First-principles data

Within r²SCAN+rVV10, monoclinic BiAc2Na3S6 in No. 12 is found to have an effective mass of electrons at an angle of 5° to [101] of 0.70 m_0 and an electron mass transverse to that direction of 0.90 m_0.